First-principles data

CuCo(PO4)2 (P2_1/m); r2SCAN+U; n-type DOS effective mass: 4.4 m0; Nc at room temperature: 2.3e+20 cm^-3; energy distance to the next-lowest conduction band with the same spin orientation: 0.39 eV; mh: 6.2 m0; m*_DOS,h: 8.9 m0; VB effective density of states at room temperature: 6.6e+20 cm^-3
FePO4 (Pc); r2SCAN+U; n-type DOS effective mass: 32 m0; Nc at room temperature: 4.6e+21 cm^-3; energy distance to the next-lowest conduction band with the same spin orientation: 0.00 eV; mh: 12 m0; m*_DOS,h: 10 m0; VB effective density of states at room temperature: 8.3e+20 cm^-3
Cu5(SeO3)4Cl2 (P2_1/c); r2SCAN; n-type DOS effective mass: 13 m0; Nc at room temperature: 1.2e+21 cm^-3; energy distance to the next-lowest conduction band with the same spin orientation: 0.00 eV; mh: 30 m0; m*_DOS,h: 13 m0; VB effective density of states at room temperature: 1.2e+21 cm^-3
barium manganese selenide BaMnSe2 (P2_1/c); r2SCAN+rVV10; n-type DOS effective mass: 9.6 m0; Nc at room temperature: 7.4e+20 cm^-3; energy distance to the next-lowest conduction band with the same spin orientation: 0.00 eV; mh: 8.4 m0; m*_DOS,h: 12 m0; VB effective density of states at room temperature: 1.1e+21 cm^-3
ordered Rb0.2Na0.8Br (C2/m); r2SCAN+rVV10; n-type DOS effective mass: 0.34 m0; Nc at room temperature: 5e+18 cm^-3; energy separation to the next conduction band: 1.85 eV; mh: 3.3 m0; m*_DOS,h: 4.8 m0; VB effective density of states at room temperature: 2.7e+20 cm^-3
K2Mn(SO4)F3 (Pbcn); r2SCAN+U; n-type DOS effective mass: 19 m0; Nc at room temperature: 2.1e+21 cm^-3; energy distance to the next-lowest conduction band with the same spin orientation: 0.00 eV; mh: 6.8 m0; m*_DOS,h: 12 m0; VB effective density of states at room temperature: 1e+21 cm^-3
K2Fe(TeO4)2·2H2O (P-1); r2SCAN+U; n-type DOS effective mass: 0.64 m0; Nc at room temperature: 1.3e+19 cm^-3; energy distance to the next-lowest conduction band with the same spin orientation: 0.96 eV; m*_DOS,h: 25 m0; VB effective density of states at room temperature: 3.1e+21 cm^-3; separation of the two highest valence bands in the VBM spin channel: 1.34 eV
YBiFe6(BO3)8 (P2); r2SCAN+U; n-type DOS effective mass: 19 m0; Nc at room temperature: 2.1e+21 cm^-3; energy distance to the next-lowest conduction band with the same spin orientation: 0.00 eV; mh: 3.3 m0; m*_DOS,h: 3.0 m0; VB effective density of states at room temperature: 1.3e+20 cm^-3
CsYScI6 (C2); r2SCAN+rVV10; n-type DOS effective mass: 4.3 m0; Nc at room temperature: 2.2e+20 cm^-3; energy distance to the next-lowest conduction band with the same spin orientation: 0.05 eV; mh: 13 m0; m*_DOS,h: 11 m0; VB effective density of states at room temperature: 8.9e+20 cm^-3
KY(SO4)2 (P-3); r2SCAN; n-type DOS effective mass: 4.8 m0; Nc at room temperature: 2.7e+20 cm^-3; energy separation to the next conduction band: 0.13 eV; mh: 9.6 m0; m*_DOS,h: 19 m0; VB effective density of states at room temperature: 2.2e+21 cm^-3
sodium gallium telluride Na2Ga2Te3 (C2/m); r2SCAN+rVV10; n-type DOS effective mass: 1.5 m0; Nc at room temperature: 4.4e+19 cm^-3; energy separation to the next conduction band: 0.06 eV; mh: 0.84 m0; m*_DOS,h: 2.0 m0; VB effective density of states at room temperature: 6.9e+19 cm^-3
La6CrSn2S14 (P1); r2SCAN; n-type DOS effective mass: 4.6 m0; Nc at room temperature: 2.5e+20 cm^-3; energy distance to the next-lowest conduction band with the same spin orientation: 0.04 eV; m*_DOS,h: 12 m0; VB effective density of states at room temperature: 1.1e+21 cm^-3; separation of the two highest valence bands in the VBM spin channel: 1.06 eV
Li3RhO3 (R-3); r2SCAN; n-type DOS effective mass: 13 m0; Nc at room temperature: 1.2e+21 cm^-3; energy separation to the next conduction band: 0.03 eV; mh: 4.4 m0; m*_DOS,h: 12 m0; VB effective density of states at room temperature: 9.8e+20 cm^-3
rubidium terbium scandium selenide Rb3TbSc2Se6 (C2/m); r2SCAN+rVV10; n-type DOS effective mass: 1.6 m0; Nc at room temperature: 5e+19 cm^-3; energy separation to the next conduction band: 0.22 eV; mh: 0.66 m0; m*_DOS,h: 1.3 m0; VB effective density of states at room temperature: 3.8e+19 cm^-3
lithium barium silicide Li2Ba3Si2 (Pbcm); r2SCAN; n-type DOS effective mass: 0.87 m0; Nc at room temperature: 2.1e+19 cm^-3; energy separation to the next conduction band: 0.20 eV; mh: 0.99 m0; m*_DOS,h: 1.1 m0; VB effective density of states at room temperature: 2.9e+19 cm^-3
bismuth copper hafnium sulfide BiCuHfS4 (Imma); r2SCAN; n-type DOS effective mass: 0.41 m0; Nc at room temperature: 6.6e+18 cm^-3; energy separation to the next conduction band: 0.77 eV; mh: 0.75 m0; m*_DOS,h: 1.0 m0; VB effective density of states at room temperature: 2.7e+19 cm^-3
CdScIO6 (P-31c); r2SCAN; n-type DOS effective mass: 0.45 m0; Nc at room temperature: 7.6e+18 cm^-3; energy separation to the next conduction band: 0.79 eV; mh: 3.1 m0; m*_DOS,h: 5.5 m0; VB effective density of states at room temperature: 3.2e+20 cm^-3
thallium mercury bromide Tl6HgBr8 (R-3); r2SCAN+rVV10; n-type DOS effective mass: 0.72 m0; Nc at room temperature: 1.5e+19 cm^-3; energy separation to the next conduction band: 1.53 eV; mh: 1.4 m0; m*_DOS,h: 4.4 m0; VB effective density of states at room temperature: 2.3e+20 cm^-3
ZnGaAlTeSe3 (P1); r2SCAN+rVV10; n-type DOS effective mass: 0.28 m0; Nc at room temperature: 3.8e+18 cm^-3; energy separation to the next conduction band: 0.41 eV; mh: 0.57 m0; m*_DOS,h: 1.1 m0; VB effective density of states at room temperature: 3.1e+19 cm^-3
HgCo(SCN)4 (I-4); r2SCAN; n-type DOS effective mass: 5.9 m0; Nc at room temperature: 3.6e+20 cm^-3; energy distance to the next-lowest conduction band with the same spin orientation: 0.12 eV; energy separation to the opposite-spin conduction band minimum: 0.42 eV; mh: 5.0 m0; m*_DOS,h: 5.1 m0
lithium cerium scandium selenide Li2CeSc2Se6 (C2/m); r2SCAN; n-type DOS effective mass: 37 m0; Nc at room temperature: 5.6e+21 cm^-3; energy separation to the next conduction band: 0.14 eV; mh: 1.2 m0; m*_DOS,h: 3.4 m0; VB effective density of states at room temperature: 1.6e+20 cm^-3
C34H28O2 (P-1); r2SCAN+rVV10; n-type DOS effective mass: 8.0 m0; Nc at room temperature: 5.7e+20 cm^-3; energy separation to the next conduction band: 0.17 eV; mh: 25 m0; m*_DOS,h: 10 m0; VB effective density of states at room temperature: 8.3e+20 cm^-3
Cs2BrClF8 (Immm); r2SCAN; n-type DOS effective mass: 12 m0; Nc at room temperature: 1.1e+21 cm^-3; energy separation to the next conduction band: 0.00 eV; mh: 9.8 m0; m*_DOS,h: 7.6 m0; VB effective density of states at room temperature: 5.3e+20 cm^-3
bismuth zinc sulfide Bi2ZnS4 (C2/m); r2SCAN; n-type DOS effective mass: 0.63 m0; Nc at room temperature: 1.3e+19 cm^-3; energy separation to the next conduction band: 0.10 eV; mh: 0.96 m0; m*_DOS,h: 1.7 m0; VB effective density of states at room temperature: 5.4e+19 cm^-3